Calculated properties

## amorphous SiO2 layer between (0001)-oriented ruthenium electrodes with an additional 1.1 oxygen atoms per square nanometre, added Si atom (bonded to 9 Ru at 2.48 to 2.82 Å; in the electrode's outer plane) at Si on Ru's site (in the electrode's outer plane) in a stack
r²SCAN ΔSCF results
remark: atoms' shifts narrowly missed their lab check; one small model of the interface; the oxide's binding energies are probably too high
Si 2p XPS peak position in binding energy (E_F = 0, calibrated to one measured peak): 99.63 eV

## GaN(10-10), with one NH2 on each top Ga and one H on each top N, after adsorbing 4.1 HCl per nm², 0.99 nm² cell
r²SCAN+rVV10 results
remark: from a provisional projection
mean H-N ICOHP for added hydrogen bonded to 1 N: -8.56 eV
average H–N ICOBI of added H atoms coordinated to 1 N: 0.77

## monoclinic hafnium oxide (P21/c, #14), In-Si pair (In_Hf–Si_Hf), charge 0, spin 1/2, about C1 symmetry, nucleus: Hf with 7 O at 2.05 to 2.23 Å, 3.1 Å from the atom with the most spin
r²SCAN on HSE06 geometries results
remark: a lower, rearranged state exists; the isotropic part lacks core polarization
Hf-177 isotropic HFCC: -9.36 MHz
dipolar ¹⁷⁷Hf hyperfine coupling constant T (A∥ = a_iso + 2T): -0.45 MHz

## surface reaction CH3C(CH2)CH3* → CH3C(CH2)CH2* + H* over η2-CuAl(001) (Al/Cu termination, b < c < a setting)
r²SCAN+rVV10//rev-vdW-DF2 results
remark: the same calculation in rev-vdW-DF2 missed its lab check
reaction barrier measured from the adsorbed reactant: 1.27 eV
E_a,app (from the gas-phase reactant): 0.17 eV

## isolated Ti adatom on W(211)
PBEsol results
energy change on exchange with a surface atom: 0.352 eV

## one Ta adatom at the triangular-microfaceted B step of the Ru(0001) surface
PBEsol results
remark: the same calculation in r2SCAN+rVV10 missed its lab check on metal adatoms
E_ads(step foot) relative to the gas-phase atom (negative = exothermic): -9.231 eV

## α-Ga2O3 (R-3c) with Ta/(Ta+Ga) = 3.12% (1.3×10²¹ cm⁻³), dopants neutral and periodically arranged, cell fixed at undoped r2SCAN, Wyckoff site symmetry 1, no SOC
r2SCAN results
remark: not checked against measurements; another form is close in energy, and other methods may prefer it
E − E_VBM of the second-lowest majority-spin Ta d level in the conduction band, band average: 4.92 eV
bottom of the second-lowest Ta d level in the conduction band in the majority-spin channel, referenced to the valence band maximum: 4.91 eV
top of the second-lowest majority-spin Ta d level in the conduction band above the valence band edge: 4.93 eV
filling of the second-lowest majority-spin Ta d level in the conduction band: 0.0 %
share on Ta of the second-lowest majority-spin Ta d level in the conduction band: 70 %

## β-Si3N4(10-10) surface with 4.5 NH2 and 4.5 NH groups per nm², Cl atom (bonded to Zr; accepting an H bond from N; one of 2 alike) of intact adsorbed ZrCl4, 0.76 nm⁻² coverage
r²SCAN ΔSCF on r²SCAN+rVV10 geometries results
remark: its lab check passed, but had no case like this
Cl 2p3/2 core ionization energy (relative to the vacuum level of the surface with no adsorbate, calibrated using one experimental peak): 202.72 eV

## H_Al in RuAl(100) (Al termination, depth 2.8 Å), side-of-vacancy site for H, vacancy formation energy included
BEEF-vdW on rescaled rev-vdW-DF2 geometries results
remark: the same calculation in rev-vdW-DF2 missed its lab check on pure metals
ΔE_sub for H replacing Al, gas-phase ½ H2 and solid Al references: 3.90 eV
energy of the impurity at this site relative to the same kind of site 5.8 Å deep (negative means more stable here): -0.20 eV

## SiO2/Si(001) stack, O atom (bonded to 2 Si at 1.63 Å with an angle of 129°; 2.8 Å from the defect's centre; 2.1 Å into the amorphous SiO2 from the interface) at an O dangling bond (backed by one Si) with added OH (charge 0; 3.0 Å into the amorphous SiO2 from the interface) in a stack
r²SCAN ΔSCF on HSE06 geometries results
remark: atoms' shifts narrowly missed their lab check; one small model of the interface
O 1s CLS vs. the same atom with the defect absent: -0.21 eV

## amorphous form of In2O3, mean spectrum of 8 random O atoms, defect-free quenched configuration #5, spectral broadening 1 eV, measured ZnO peak used as the energy calibration standard
r²SCAN with a full core hole results
remark: not checked against measurements; a learned potential made the glass
O K-edge XANES peak height (absolute cross section, peak 1 of 2): 1.05 Mb
cross section at the 2nd of 2 maxima in the O K-edge NEXAFS: 0.66 Mb

## 4-atom Co cluster on α-SiO2(101) (cristobalite) with a surface Cl density of 4.9 nm⁻², lowest-energy 3D or upright configuration
r²SCAN+rVV10 results
remark: may include a change of the surface itself
minimum Co–Co distance within the cluster: 2.26 angstrom
nearest-neighbour distance to surface O: 1.94 angstrom
Σq_Bader over the cluster atoms: 0.51 e
Hirshfeld-partitioned net spin moment on the supported cluster: 6.2 μ_B
cluster/support interaction energy with the isolated cluster kept at its adsorbed geometry (positive for attraction): 1.17 eV